First-principles data

| Crystal | Symmetry | Case | Theory | Electronic DOS in a window of about ±0.2 eV centered on the Fermi energy [states/eV per atom] | avg. Fermi velocity vF [10⁵ m/s] | Spin polarization near EF [%] | Maximum local spin moment [μB] |
|---|---|---|---|---|---|---|---|
| orthorhombic FePd2Pt | Pmmm, no. 47 | +1.6% uniaxial deformation along [010] | PBE | 0.924 | 3.341 | -32.97 | 3.082 |